First-principles data

* EuAu in Cmcm, No. 63, +0.8% biaxial strain in the (001) plane: PET-OMat-S (machine-learned potential) volume 28 Å³/atom
* MgCdPbHgSe₄ in I-4, No. 82, at 3 GPa: HSE06 calculated band gap 1.7 eV
* C16H10ZnN4O2 in P-1, at 2 GPa: rVV10 (remark: doubtful) mean electron mass 4.98 m_e
* Sb₄Se₃ in R-3m, No. 166, +3% biaxial strain in the (0001) plane: rev-vdW-DF2 strain normal to the (0001) plane -3.665 %
* Hf₄Mo in Fmmm, No. 69: r2SCAN volume 21 Å³/atom
* Y₂CuO₄ in I4/mmm, No. 139, on the lattice of Ce2CuO4: r2SCAN elastic constant C33 209.6 GPa, elastic constant C44 13.16 GPa, Poisson's ratio (Hill average) 0.316
* Hg2Be3Se3Te2 in Cm, -1% uniaxial strain along [010]: HSE06 calculated band gap 1.2 eV
* ordered In₀.₆Al₀.₄P in R-3m, No. 166: WC volume 19 Å³/atom
* AgCNS in C2/c, -1.5% biaxial strain in the (100) plane, other dimensions held: r2SCAN mean electron mass 0.60 m_e
* Mn₃Cu₂Ag₃ in Immm, No. 71: PBEsol volume 14 Å³/atom
* hexagonal SrNiO3 in P63/mmc: revM06 calculated band gap 5.0 eV
* Hf₅AgIn₄ in P4/mmm, No. 123: PET-OMat-S (machine-learned potential) (remark: without LO-TO splitting) top optical phonon 160 cm-1